Relaxed structures from a DFT study of Co on Ta's site in Ta2O5 (C2/c)

They can include metastable forms and reference structures, such as a clean host or a free molecule. Learned potentials proposed many of the starting structures, and made any amorphous part.

A periodic cell (CoO120Ta47, atomic moments summing to 1.8 μB), relaxed in r2SCAN with forces of up to 0.16 eV/Å left:
168
Lattice="-12.8228 0 -0.0563 -3.7247 7.3006 -10.7666 -3.7247 -7.3006 -10.7666" pbc="T T T"
O -17.818 -0.33 -20.874
O -7.639 0.536 -20.129
O -10.537 -0.351 -19.544
O -13.069 0.289 -19.006
O -15.967 -0.278 -18.713
O -18.495 0.384 -18.286
O -12.083 -2.083 -18.178
Ta -10.246 -1.186 -17.605
Ta -16.646 1.24 -17.646
O -14.876 1.959 -17.557
O -8.465 -0.488 -17.509
Ta -6.683 -1.169 -17.449
Ta -13.09 1.265 -17.443
O -17.669 -2.071 -16.908
O -11.265 0.352 -16.853
O -17.662 2.78 -16.887
O -7.341 -2.682 -16.303
O -13.782 -0.252 -16.344
O -7.355 2.156 -16.304
O -16.671 0.278 -16.073
O -10.247 -2.158 -16.031
O -10.235 2.704 -16.028
O -12.753 -2.766 -15.493
O -6.341 -0.335 -15.489
O -12.76 2.103 -15.487
Ta -17.327 -1.228 -14.952
Ta -10.903 -3.662 -14.918
O -15.547 -1.929 -14.854
Ta -10.92 1.217 -14.909
Ta -17.327 3.631 -14.945
O -9.126 -4.359 -14.826
Ta -13.772 -1.212 -14.787
O -9.144 0.501 -14.814
O -15.548 2.934 -14.842
Ta -7.345 -3.657 -14.744
Ta -7.365 1.201 -14.731
Ta -13.782 3.664 -14.725
O -11.932 -0.348 -14.164
O -11.92 4.526 -14.163
O -5.502 -2.779 -14.15
O -5.519 2.087 -14.147
O -14.452 -4.649 -13.565
O -8.015 -2.162 -13.615
O -14.433 0.267 -13.64
O -8.025 2.703 -13.607
O -14.424 5.147 -13.59
O -17.314 -5.142 -13.381
O -17.324 -0.267 -13.38
O -17.322 4.597 -13.375
O -10.92 -2.695 -13.342
O -10.919 2.173 -13.336
O -6.99 -4.518 -12.786
O -13.44 -2.092 -12.818
O -7.005 0.343 -12.783
O -13.422 2.779 -12.796
O -7.005 5.208 -12.783
Ta -11.55 -6.093 -12.24
Ta -5.165 -3.652 -12.194
Ta -11.549 -1.182 -12.23
Ta -5.17 1.238 -12.202
O -16.212 1.933 -12.16
Ta -11.587 3.685 -12.212
Ta -5.168 6.095 -12.201
O -9.784 -5.359 -12.14
Ta -14.37 -3.581 -12.066
O -16.187 -2.998 -12.111
O -9.789 -0.49 -12.119
Ta -14.435 1.233 -12.068
O -9.805 4.375 -12.128
Ta -8.001 -6.062 -12.02
Ta -8.008 -1.208 -12.04
Ta -8.028 3.672 -12.037
Ta -14.459 6.15 -12.011
O -12.642 -4.558 -11.471
O -6.171 -2.095 -11.461
O -12.589 0.341 -11.492
O -6.185 2.779 -11.459
O -12.604 5.221 -11.471
O -15.092 -0.287 -10.958
O -8.685 -2.706 -10.933
O -8.694 2.163 -10.922
O -15.119 4.6 -10.948
O -8.678 7.037 -10.926
O -11.558 -7.015 -10.656
O -15.07 -5.249 -10.722
O -11.615 -2.19 -10.68
O -11.585 2.702 -10.653
O -5.128 -4.625 -10.631
O -5.168 0.265 -10.635
O -5.166 5.137 -10.626
O -7.64 -5.209 -10.101
O -14.114 -2.826 -10.117
O -7.674 -0.349 -10.095
O -14.094 2.077 -10.124
O -7.684 4.523 -10.093
Ta -5.674 -6.158 -9.498
O -10.464 -4.381 -9.463
Ta -12.244 -3.696 -9.539
Ta -5.837 -1.234 -9.511
O -10.474 0.489 -9.452
Ta -12.249 1.199 -9.54
Ta -5.845 3.636 -9.509
O -10.488 5.406 -9.46
Ta -12.305 6.107 -9.542
Ta -8.666 -3.701 -9.376
O -4.062 -1.945 -9.419
Ta -15.114 -1.238 -9.376
Ta -8.696 1.196 -9.355
O -4.068 2.923 -9.422
Ta -15.112 3.624 -9.389
Ta -8.709 6.075 -9.355
Co -15.01 -6.05 -9.256
O -13.283 -5.24 -8.812
O -6.848 -2.782 -8.782
O -13.265 -0.357 -8.814
O -6.859 2.086 -8.774
O -13.275 4.52 -8.803
O -2.914 -4.655 -8.237
O -9.355 -2.18 -8.249
O -2.956 0.265 -8.22
O -9.371 2.695 -8.234
O -2.969 5.123 -8.215
O -12.253 -2.72 -7.978
O -12.257 2.162 -7.972
O -5.823 -5.139 -7.949
O -5.837 -0.268 -7.943
O -5.847 4.59 -7.935
O -14.757 -2.099 -7.453
O -8.344 -4.513 -7.415
O -8.35 0.342 -7.411
O -14.766 2.776 -7.44
Ta -12.919 -1.206 -6.864
Ta -12.927 3.677 -6.867
Ta -6.484 -3.648 -6.845
O -4.713 -2.942 -6.761
O -11.141 -0.507 -6.779
Ta -6.514 1.236 -6.829
O -11.148 4.375 -6.767
Ta -2.937 -3.675 -6.687
Ta -9.361 -1.219 -6.686
O -4.735 1.94 -6.738
Ta -9.373 3.671 -6.672
Ta -2.96 1.235 -6.646
O -7.518 -2.092 -6.092
O -13.938 0.341 -6.13
O -7.531 2.782 -6.088
O -10.039 -2.693 -5.543
O -3.627 -0.267 -5.53
O -10.041 2.184 -5.528
O -12.924 -2.167 -5.294
O -6.513 0.271 -5.259
O -12.933 2.707 -5.297
O -2.616 -2.787 -4.723
O -9.02 -0.343 -4.726
O -2.612 2.088 -4.707
Ta -7.178 -1.249 -4.161
Ta -13.589 1.193 -4.185
O -5.401 -1.941 -4.058
O -11.814 0.49 -4.093
Ta -3.622 -1.239 -3.965
Ta -10.035 1.184 -3.979
O -1.781 -0.352 -3.388
O -8.201 2.099 -3.402
O -4.27 0.262 -2.827
O -7.175 -0.276 -2.582
O -9.685 0.346 -2.036
O -12.503 -0.467 -1.404
O -2.426 0.345 -0.676

A periodic cell (CoO120Ta47, charge +2, atomic moments summing to 3.7 μB), relaxed in r2SCAN with forces of up to 0.31 eV/Å left:
168
Lattice="-12.8228 0 -0.0563 -3.7247 7.3006 -10.7666 -3.7247 -7.3006 -10.7666" pbc="T T T"
O -17.765 -0.251 -20.783
O -7.846 0.409 -20.346
Co -18.487 1.144 -19.84
O -10.563 -0.354 -19.554
O -13.051 0.296 -19.04
O -15.904 -0.284 -18.677
O -12.069 -2.073 -18.182
O -18.404 0.317 -18.134
Ta -10.217 -1.203 -17.595
Ta -16.546 1.222 -17.555
O -8.439 -0.482 -17.533
Ta -13.032 1.264 -17.474
O -14.807 1.987 -17.515
Ta -6.678 -1.215 -17.38
O -17.648 -2.096 -16.856
O -11.235 0.364 -16.868
O -17.614 2.763 -16.88
O -13.768 -0.247 -16.398
O -7.348 -2.709 -16.286
O -7.322 2.131 -16.322
O -10.223 -2.155 -16.024
O -16.594 0.265 -15.993
O -10.218 2.729 -16.04
O -12.738 -2.741 -15.495
O -12.728 2.103 -15.503
O -6.31 -0.355 -15.449
Ta -10.916 -3.656 -14.907
Ta -17.304 -1.251 -14.912
Ta -10.88 1.236 -14.918
Ta -17.303 3.632 -14.941
O -9.139 -4.363 -14.805
O -15.514 -1.935 -14.814
Ta -13.756 -1.165 -14.826
O -9.115 0.503 -14.822
O -15.527 2.936 -14.846
Ta -13.747 3.63 -14.76
Ta -7.359 -3.681 -14.715
Ta -7.335 1.2 -14.726
O -11.904 -0.323 -14.181
O -11.93 4.542 -14.168
O -5.494 -2.802 -14.118
O -5.495 2.085 -14.147
O -14.409 0.309 -13.671
O -14.468 -4.622 -13.55
O -8.001 -2.155 -13.613
O -8.011 2.704 -13.625
O -14.441 5.139 -13.628
O -17.338 4.602 -13.377
O -17.338 -5.17 -13.349
O -10.916 -2.666 -13.346
O -17.31 -0.285 -13.342
O -10.905 2.191 -13.345
O -13.416 -2.008 -12.868
O -7.029 -4.535 -12.774
O -6.985 0.358 -12.782
O -13.413 2.798 -12.805
O -7.021 5.213 -12.806
Ta -11.497 -1.121 -12.253
Ta -11.6 -6.1 -12.224
Ta -5.163 -3.653 -12.198
Ta -5.146 1.249 -12.197
O -16.194 1.949 -12.159
Ta -11.582 3.693 -12.214
Ta -5.198 6.104 -12.212
Ta -8.074 -6.098 -12.121
O -9.846 -5.353 -12.145
Ta -14.311 -3.449 -12.132
O -16.181 -3.06 -12.057
O -9.751 -0.449 -12.115
Ta -14.42 1.243 -12.076
Ta -8.028 3.665 -12.051
O -9.799 4.384 -12.138
Ta -14.448 6.093 -12.075
Ta -7.967 -1.191 -12.046
O -6.168 -2.088 -11.46
O -12.572 0.366 -11.505
O -6.176 2.786 -11.463
O -12.607 5.24 -11.456
O -12.78 -4.593 -11.443
O -15.072 -0.299 -10.98
O -8.699 -2.674 -10.933
O -8.692 2.171 -10.928
O -15.101 4.652 -10.907
O -8.705 7.035 -10.942
O -11.646 -2.182 -10.729
O -11.581 2.718 -10.653
O -11.588 -7.028 -10.631
O -5.21 -4.608 -10.612
O -5.157 0.285 -10.621
O -5.18 5.154 -10.634
O -16.082 -6.144 -10.308
O -7.765 -5.197 -10.092
O -14.166 -2.875 -10.136
O -7.666 -0.333 -10.09
O -14.091 2.095 -10.128
O -7.676 4.524 -10.107
Ta -6.102 -6 -9.543
O -10.483 -4.343 -9.473
Ta -12.257 -3.65 -9.55
Ta -5.831 -1.205 -9.506
O -10.474 0.5 -9.456
Ta -12.251 1.211 -9.54
Ta -5.837 3.635 -9.52
Ta -12.226 6.066 -9.488
O -4.063 -1.937 -9.422
Ta -15.121 -1.223 -9.382
Ta -8.699 1.208 -9.357
O -4.057 2.938 -9.421
Ta -15.106 3.636 -9.362
O -10.456 5.344 -9.444
Ta -8.695 6.055 -9.372
Ta -8.748 -3.558 -9.326
O -13.151 -5.248 -8.76
O -6.86 -2.76 -8.78
O -13.269 -0.353 -8.822
O -6.854 2.097 -8.769
O -13.259 4.533 -8.783
O -15.619 -4.753 -8.286
O -9.399 -2.107 -8.236
O -2.957 0.272 -8.229
O -9.364 2.707 -8.233
O -2.942 5.145 -8.198
O -12.248 -2.683 -7.994
O -12.257 2.164 -7.966
O -5.86 -5.147 -7.947
O -5.839 -0.263 -7.925
O -5.837 4.603 -7.947
O -14.754 -2.122 -7.47
O -8.33 -4.475 -7.43
O -8.354 0.363 -7.398
O -14.763 2.783 -7.436
Ta -12.932 -1.188 -6.861
Ta -6.486 -3.587 -6.832
O -4.678 -2.986 -6.807
O -11.158 -0.469 -6.758
Ta -6.513 1.25 -6.822
Ta -12.915 3.665 -6.839
O -11.144 4.38 -6.754
Ta -2.899 -3.705 -6.683
O -4.734 1.952 -6.731
Ta -9.365 3.684 -6.671
Ta -9.388 -1.148 -6.634
Ta -2.965 1.239 -6.649
O -7.517 -2.064 -6.09
O -13.947 0.345 -6.129
O -7.532 2.794 -6.075
O -3.628 -0.287 -5.56
O -10.027 -2.678 -5.549
O -10.045 2.203 -5.521
O -12.927 -2.161 -5.299
O -12.93 2.697 -5.271
O -6.523 0.291 -5.244
O -2.609 -2.814 -4.751
O -9.033 -0.319 -4.714
O -2.622 2.079 -4.701
Ta -13.604 1.189 -4.171
O -5.413 -1.952 -4.082
Ta -7.176 -1.227 -4.149
O -11.825 0.494 -4.082
Ta -3.621 -1.272 -4.006
Ta -10.062 1.221 -3.967
O -1.817 -0.358 -3.406
O -8.223 2.118 -3.372
O -4.345 0.254 -2.907
O -7.203 -0.272 -2.557
O -9.716 0.346 -2.023
O -12.506 -0.509 -1.432
O -2.509 0.357 -0.731

A periodic cell (CoO120Ta47, charge +4), relaxed in r2SCAN with forces of up to 0.10 eV/Å left:
168
Lattice="-12.8228 0 -0.0563 -3.7247 7.3006 -10.7666 -3.7247 -7.3006 -10.7666" pbc="T T T"
O -17.702 -0.336 -20.829
O -10.496 -0.344 -19.576
O -13.024 0.282 -19.045
O -15.894 -0.283 -18.715
O -18.381 0.368 -18.286
O -12.037 -2.078 -18.187
Ta -10.187 -1.205 -17.592
O -8.413 -0.476 -17.563
Ta -16.583 1.191 -17.578
Ta -6.633 -1.167 -17.461
Ta -13.058 1.232 -17.47
O -14.83 1.956 -17.543
O -17.645 -2.083 -16.897
O -11.224 0.348 -16.871
O -17.665 2.756 -16.884
O -13.761 -0.268 -16.379
O -7.337 2.088 -16.38
O -7.344 -2.674 -16.338
O -10.207 -2.161 -16.02
O -16.602 0.261 -16.008
O -10.214 2.721 -16.036
O -12.734 -2.762 -15.494
O -6.299 -0.337 -15.5
O -12.717 2.08 -15.513
Ta -10.91 -3.66 -14.915
Ta -17.314 -1.256 -14.931
Ta -10.879 1.206 -14.93
Ta -17.214 3.586 -14.904
O -9.14 -4.369 -14.821
Ta -7.374 -3.633 -14.779
O -15.531 -1.958 -14.837
Ta -13.773 -1.209 -14.809
O -9.107 0.483 -14.834
O -15.485 2.882 -14.83
Ta -13.697 3.621 -14.762
Ta -7.337 1.181 -14.737
O -5.529 -2.792 -14.155
O -11.909 -0.351 -14.173
O -5.489 2.09 -14.166
O -11.92 4.519 -14.18
O -14.41 0.27 -13.659
O -7.991 2.709 -13.657
O -14.462 -4.588 -13.592
O -8.023 -2.154 -13.621
O -14.458 5.109 -13.641
O -17.328 -0.289 -13.365
O -10.899 2.159 -13.355
O -17.305 4.612 -13.378
O -17.332 -5.14 -13.348
O -10.912 -2.687 -13.349
O -7.044 -4.515 -12.764
O -13.439 -2.074 -12.838
O -7.003 0.347 -12.807
O -13.399 2.771 -12.807
O -7.011 5.235 -12.793
Ta -11.536 -1.144 -12.285
Ta -5.249 -3.641 -12.225
O -16.279 -2.909 -12.155
Ta -5.149 1.233 -12.201
O -16.199 1.935 -12.174
Ta -11.563 3.65 -12.209
Ta -5.153 6.103 -12.195
O -9.866 -5.361 -12.094
Ta -14.506 -3.457 -12.124
O -9.792 -0.471 -12.107
Ta -14.424 1.227 -12.079
Ta -8.01 3.65 -12.064
O -9.785 4.355 -12.144
Ta -14.441 6.051 -12.082
Ta -8.084 -6.039 -12.028
Ta -8.001 -1.193 -12.049
O -6.209 -2.083 -11.46
O -12.586 0.327 -11.484
O -6.168 2.779 -11.476
O -12.586 5.2 -11.459
O -12.985 -4.806 -11.299
O -14.371 -5.315 -11.029
O -15.098 -0.295 -10.969
O -8.711 -2.696 -10.925
O -8.684 2.16 -10.942
O -15.082 4.616 -10.925
O -8.673 7.046 -10.932
O -11.65 -2.263 -10.762
O -11.627 -7.084 -10.642
O -5.151 -4.581 -10.635
O -5.169 0.273 -10.626
O -11.567 2.685 -10.642
O -5.153 5.15 -10.624
O -7.675 -5.198 -10.059
O -14.153 -2.835 -10.137
O -7.68 -0.341 -10.095
O -14.087 2.071 -10.127
O -7.647 4.516 -10.117
Ta -5.986 -6 -9.566
O -10.504 -4.356 -9.462
Ta -12.249 -3.582 -9.509
Ta -5.847 -1.21 -9.505
Ta -12.25 1.185 -9.531
Ta -5.829 3.622 -9.518
Ta -12.159 5.979 -9.48
O -4.084 -1.95 -9.43
Ta -15.151 -1.218 -9.375
O -10.474 0.478 -9.439
Ta -8.703 1.207 -9.366
O -4.047 2.915 -9.429
Ta -15.102 3.599 -9.371
O -10.387 5.311 -9.442
Ta -8.629 6.051 -9.358
Co -14.597 -6.171 -9.323
Ta -8.756 -3.559 -9.307
O -3.703 -6.197 -9.176
O -6.872 -2.771 -8.778
O -13.276 -0.384 -8.79
O -6.852 2.085 -8.768
O -13.235 4.493 -8.791
O -13.218 -5.209 -8.742
O -3.105 -5.066 -8.661
O -9.411 -2.115 -8.227
O -2.961 0.253 -8.193
O -9.359 2.703 -8.239
O -2.922 5.161 -8.25
O -12.264 2.139 -7.955
O -5.853 -5.158 -7.948
O -12.223 -2.691 -7.938
O -5.846 -0.275 -7.918
O -5.823 4.591 -7.95
O -14.781 -2.202 -7.49
O -8.327 -4.494 -7.418
O -8.36 0.351 -7.396
O -14.771 2.784 -7.438
Ta -6.506 -3.638 -6.848
O -4.669 -3.021 -6.831
Ta -12.954 -1.172 -6.843
Ta -6.518 1.241 -6.829
Ta -12.905 3.659 -6.844
O -11.136 4.375 -6.769
O -11.186 -0.472 -6.726
O -4.743 1.949 -6.729
Ta -9.354 3.68 -6.679
Ta -9.41 -1.135 -6.628
Ta -2.976 1.254 -6.631
Ta -2.918 -3.566 -6.384
O -7.516 -2.082 -6.098
O -13.957 0.34 -6.111
O -7.532 2.781 -6.071
O -10.019 -2.691 -5.553
O -3.623 -0.271 -5.517
O -10.029 2.19 -5.53
O -12.989 -2.194 -5.298
O -12.926 2.702 -5.268
O -6.515 0.28 -5.237
O -2.679 -2.791 -4.703
O -9.016 -0.331 -4.723
O -2.624 2.097 -4.698
Ta -7.158 -1.288 -4.239
Ta -13.599 1.217 -4.161
O -5.394 -1.96 -4.094
O -11.828 0.496 -4.062
Ta -10.068 1.227 -3.964
Ta -3.667 -1.127 -3.888
O -1.812 -0.339 -3.375
O -8.204 2.087 -3.31
O -4.384 0.331 -2.863
O -7.103 -0.389 -2.548
O -9.668 0.279 -2.083
Ta -7.816 1.012 -1.565
O -12.477 -0.476 -1.328
O -2.451 0.37 -0.698

A periodic cell (CoO120Ta47, charge -4, atomic moments summing to 2.2 μB), relaxed in r2SCAN:
168
Lattice="-12.8228 0 -0.0563 -3.7247 7.3006 -10.7666 -3.7247 -7.3006 -10.7666" pbc="T T T"
O -7.831 0.409 -20.192
O -10.598 -0.365 -19.53
O -13.117 0.254 -18.985
O -15.975 -0.297 -18.719
O -12.089 -2.103 -18.18
O -18.478 0.316 -18.105
Ta -16.702 1.222 -17.662
Ta -10.25 -1.188 -17.622
O -8.476 -0.499 -17.498
O -14.892 1.913 -17.492
Ta -6.691 -1.181 -17.431
Ta -13.131 1.22 -17.401
O -17.671 -2.109 -16.884
O -11.251 0.34 -16.853
O -17.673 2.779 -16.866
O -7.349 -2.707 -16.295
O -13.745 -0.289 -16.29
O -7.359 2.152 -16.284
O -10.256 -2.177 -16.046
O -16.654 0.266 -16.04
O -10.249 2.695 -16.02
O -12.753 -2.806 -15.503
O -12.76 2.086 -15.476
O -6.358 -0.365 -15.444
Ta -17.318 -1.221 -14.958
Ta -10.893 -3.673 -14.923
Ta -10.929 1.194 -14.912
Ta -17.344 3.63 -14.941
O -9.122 -4.384 -14.836
O -15.555 -1.964 -14.849
O -9.146 0.487 -14.82
O -15.559 2.93 -14.829
Ta -7.345 -3.662 -14.726
Ta -13.777 -1.278 -14.7
Ta -7.371 1.186 -14.723
Ta -13.795 3.65 -14.708
O -11.927 -0.351 -14.187
O -11.902 4.499 -14.17
O -5.518 -2.785 -14.147
O -5.535 2.078 -14.143
O -14.412 -4.593 -13.679
O -8.037 -2.177 -13.609
O -14.453 0.254 -13.631
O -8.031 2.695 -13.598
O -14.397 5.125 -13.597
O -17.326 -5.136 -13.381
O -17.334 -0.277 -13.37
O -17.333 4.592 -13.361
O -10.882 -2.726 -13.349
O -10.906 2.145 -13.334
O -7.015 -4.53 -12.789
O -13.388 -2.079 -12.831
O -7.033 0.338 -12.766
O -13.412 2.761 -12.788
O -7.019 5.208 -12.765
Ta -11.573 -6.077 -12.232
O -9.801 -5.359 -12.163
Ta -5.17 -3.622 -12.195
O -16.237 -2.906 -12.161
Ta -11.646 -1.251 -12.227
O -9.83 -0.512 -12.163
Ta -5.178 1.228 -12.208
Ta -11.58 3.657 -12.222
Ta -5.17 6.099 -12.2
Ta -14.451 1.222 -12.053
O -16.224 1.935 -12.149
O -9.802 4.367 -12.134
Ta -8.028 -6.059 -12.025
Ta -14.53 -3.812 -11.955
Ta -8.077 -1.2 -12.039
Ta -8.03 3.665 -12.028
Ta -14.449 6.145 -11.994
O -12.565 -4.533 -11.478
O -6.201 -2.096 -11.46
O -12.592 0.342 -11.482
O -6.2 2.769 -11.466
O -12.571 5.179 -11.507
O -15.141 -5.21 -11.033
O -15.118 4.574 -10.962
O -8.709 -2.695 -10.909
O -15.099 -0.275 -10.934
O -8.706 2.15 -10.922
O -8.699 7.028 -10.926
O -11.537 -7.035 -10.663
O -5.187 -4.599 -10.637
O -11.574 -2.165 -10.646
O -5.192 0.254 -10.635
O -11.571 2.686 -10.647
O -5.184 5.114 -10.638
O -14.017 6.866 -10.179
O -7.735 -5.204 -10.13
O -14.092 -2.802 -10.122
O -7.701 -0.355 -10.092
O -14.083 2.078 -10.108
O -7.698 4.509 -10.086
Ta -12.301 6.084 -9.55
Ta -5.731 -6.165 -9.53
Ta -12.264 -3.711 -9.526
Ta -5.849 -1.253 -9.533
Ta -12.252 1.184 -9.548
Ta -5.846 3.622 -9.518
O -10.48 5.358 -9.472
O -10.474 -4.381 -9.445
Ta -8.693 -3.702 -9.351
O -4.071 -1.947 -9.428
Ta -15.11 -1.268 -9.37
O -10.476 0.474 -9.441
O -4.075 2.904 -9.418
Ta -15.122 3.617 -9.386
Co -15.07 -6.145 -9.299
Ta -8.704 1.185 -9.348
Ta -8.726 6.07 -9.347
O -6.87 -2.789 -8.777
O -13.271 -0.352 -8.806
O -6.866 2.072 -8.786
O -13.259 4.492 -8.804
O -13.18 -5.195 -8.743
O -2.97 -4.576 -8.234
O -9.374 -2.171 -8.228
O -2.959 0.249 -8.208
O -9.374 2.697 -8.246
O -2.95 5.114 -8.214
O -12.238 -2.684 -7.976
O -5.854 -0.274 -7.958
O -12.253 2.144 -7.97
O -5.842 -5.148 -7.936
O -5.847 4.585 -7.944
O -8.382 -4.539 -7.409
O -14.751 -2.088 -7.436
O -8.361 0.34 -7.41
O -14.758 2.759 -7.434
Ta -6.488 -3.681 -6.856
Ta -12.912 -1.211 -6.861
Ta -12.93 3.663 -6.869
Ta -6.508 1.218 -6.84
O -11.147 4.354 -6.762
Ta -2.958 -3.681 -6.706
O -4.748 -2.929 -6.729
Ta -9.36 -1.226 -6.655
O -11.141 -0.5 -6.745
O -4.736 1.934 -6.743
Ta -9.37 3.653 -6.664
Ta -2.96 1.22 -6.64
O -7.533 -2.1 -6.092
O -13.938 0.338 -6.118
O -7.525 2.767 -6.11
O -10.03 2.135 -5.579
O -10.051 -2.711 -5.538
O -3.63 -0.275 -5.525
O -12.929 -2.17 -5.283
O -6.505 0.261 -5.262
O -12.926 2.69 -5.297
O -2.615 -2.773 -4.651
O -9.017 -0.354 -4.717
O -2.61 2.08 -4.701
Ta -7.196 -1.251 -4.158
Ta -13.596 1.193 -4.177
O -5.413 -1.95 -4.051
O -11.821 0.485 -4.084
Ta -3.638 -1.251 -3.955
Ta -10.05 1.219 -3.969
O -1.79 -0.35 -3.375
O -8.181 2.075 -3.422
O -4.289 0.256 -2.83
O -7.181 -0.285 -2.583
O -9.681 0.347 -2.051
O -12.499 -0.498 -1.418
O -2.466 0.34 -0.693

A periodic cell (CoO120Ta47, charge -3, atomic moments summing to 3 μB), relaxed in r2SCAN:
168
Lattice="-12.8228 0 -0.0563 -3.7247 7.3006 -10.7666 -3.7247 -7.3006 -10.7666" pbc="T T T"
O -7.84 0.408 -20.162
O -10.6 -0.37 -19.525
O -13.117 0.25 -18.984
O -15.977 -0.3 -18.72
O -12.09 -2.106 -18.179
O -18.484 0.316 -18.113
Ta -16.705 1.22 -17.663
Ta -10.255 -1.181 -17.616
O -8.479 -0.501 -17.489
O -14.897 1.911 -17.498
Ta -6.691 -1.178 -17.437
Ta -13.134 1.226 -17.406
O -17.672 -2.106 -16.885
O -11.255 0.342 -16.854
O -17.677 2.783 -16.87
O -7.348 -2.708 -16.297
O -13.747 -0.286 -16.291
O -7.36 2.151 -16.284
O -10.26 -2.175 -16.046
O -16.665 0.267 -16.043
O -10.249 2.696 -16.014
O -12.754 -2.807 -15.503
O -12.761 2.088 -15.48
O -6.362 -0.366 -15.448
Ta -17.321 -1.222 -14.957
Ta -10.892 -3.673 -14.922
O -15.555 -1.956 -14.855
Ta -10.93 1.194 -14.91
Ta -17.351 3.631 -14.939
O -9.122 -4.383 -14.838
O -9.145 0.487 -14.817
O -15.563 2.931 -14.83
Ta -7.343 -3.662 -14.731
Ta -13.771 -1.282 -14.713
Ta -7.371 1.184 -14.726
Ta -13.798 3.652 -14.721
O -11.932 -0.348 -14.191
O -11.909 4.495 -14.173
O -5.521 -2.785 -14.149
O -5.521 2.073 -14.138
O -14.411 -4.586 -13.687
O -8.036 -2.175 -13.61
O -14.459 0.259 -13.634
O -8.025 2.694 -13.598
O -14.401 5.127 -13.606
O -17.326 -5.136 -13.381
O -10.884 -2.72 -13.352
O -17.334 -0.281 -13.366
O -17.331 4.587 -13.357
O -10.911 2.143 -13.331
O -7.015 -4.529 -12.787
O -13.388 -2.07 -12.836
O -7.025 0.339 -12.769
O -13.421 2.756 -12.799
O -7.016 5.208 -12.765
Ta -11.573 -6.071 -12.233
O -9.8 -5.361 -12.164
Ta -5.171 -3.625 -12.193
O -16.241 -2.902 -12.167
Ta -11.642 -1.249 -12.227
O -9.828 -0.505 -12.162
Ta -5.184 1.216 -12.201
O -16.228 1.922 -12.155
Ta -11.577 3.655 -12.223
Ta -5.169 6.097 -12.194
Ta -14.447 1.22 -12.067
O -9.8 4.361 -12.132
Ta -8.026 -6.059 -12.026
Ta -14.528 -3.8 -11.971
Ta -8.078 -1.204 -12.04
Ta -8.025 3.664 -12.031
Ta -14.439 6.144 -12.006
O -12.564 -4.527 -11.484
O -6.195 -2.089 -11.455
O -12.609 0.342 -11.484
O -6.193 2.767 -11.458
O -12.575 5.176 -11.512
O -15.135 -5.202 -11.046
O -15.123 4.561 -10.975
O -8.709 -2.69 -10.91
O -15.109 -0.278 -10.942
O -8.702 2.152 -10.921
O -8.698 7.025 -10.926
O -11.543 -7.033 -10.665
O -11.577 2.686 -10.65
O -5.186 -4.603 -10.635
O -11.576 -2.159 -10.647
O -5.181 0.261 -10.626
O -5.176 5.117 -10.633
O -14.022 6.855 -10.182
O -7.74 -5.203 -10.13
O -14.095 -2.796 -10.129
O -7.691 -0.35 -10.096
O -14.095 2.076 -10.118
O -7.688 4.508 -10.09
Ta -12.302 6.088 -9.552
Ta -5.739 -6.164 -9.524
Ta -12.268 -3.713 -9.529
Ta -5.855 -1.257 -9.524
Ta -12.257 1.186 -9.547
Ta -5.852 3.629 -9.509
O -10.482 5.355 -9.476
O -10.476 -4.379 -9.448
Ta -8.698 -3.702 -9.352
O -4.072 -1.944 -9.424
Ta -15.11 -1.263 -9.379
O -10.479 0.481 -9.446
Ta -8.705 1.187 -9.351
O -4.074 2.914 -9.422
Ta -15.121 3.627 -9.393
Co -15.093 -6.147 -9.346
Ta -8.73 6.069 -9.348
O -6.866 -2.785 -8.775
O -13.275 -0.352 -8.808
O -6.862 2.076 -8.78
O -13.271 4.492 -8.804
O -13.184 -5.198 -8.749
O -2.984 -4.585 -8.234
O -9.372 -2.163 -8.234
O -2.961 0.256 -8.216
O -9.37 2.697 -8.25
O -2.957 5.117 -8.222
O -12.242 -2.688 -7.977
O -5.853 -0.278 -7.958
O -12.258 2.146 -7.973
O -5.858 -5.148 -7.931
O -5.844 4.582 -7.94
O -8.389 -4.533 -7.409
O -14.757 -2.084 -7.448
O -8.354 0.342 -7.412
O -14.768 2.762 -7.439
Ta -12.915 -1.217 -6.862
Ta -12.934 3.663 -6.867
Ta -6.49 -3.681 -6.847
O -11.145 -0.499 -6.754
Ta -6.512 1.219 -6.832
O -11.151 4.356 -6.769
Ta -2.958 -3.685 -6.712
O -4.749 -2.931 -6.728
Ta -9.362 -1.22 -6.662
O -4.734 1.925 -6.745
Ta -9.375 3.655 -6.67
Ta -2.956 1.216 -6.644
O -7.541 -2.099 -6.092
O -13.943 0.339 -6.121
O -7.527 2.764 -6.107
O -10.033 2.136 -5.587
O -10.058 -2.706 -5.543
O -3.63 -0.277 -5.527
O -12.926 -2.169 -5.282
O -6.504 0.256 -5.267
O -12.927 2.691 -5.299
O -9.015 -0.353 -4.719
O -2.613 2.078 -4.703
O -2.612 -2.775 -4.646
Ta -7.202 -1.255 -4.155
Ta -13.597 1.19 -4.175
O -11.82 0.487 -4.082
O -5.414 -1.948 -4.049
Ta -3.641 -1.249 -3.956
Ta -10.05 1.222 -3.977
O -1.785 -0.352 -3.37
O -8.182 2.076 -3.424
O -4.286 0.255 -2.83
O -7.188 -0.285 -2.585
O -9.686 0.347 -2.053
O -12.495 -0.502 -1.412
O -2.462 0.337 -0.687
